Computed values

## B3 aluminum monophosphide, Gd substitutional on Al (Gd_Al)
r2SCAN results
minimum Gd–P interatomic distance in charge state +1: 2.64 angstrom
Gd displacement from the ideal lattice site, charge state +1: 0.58 angstrom
minimum Gd–P interatomic distance in charge state 0: 2.63 angstrom
Gd displacement from the ideal lattice site, charge state 0: 0.20 angstrom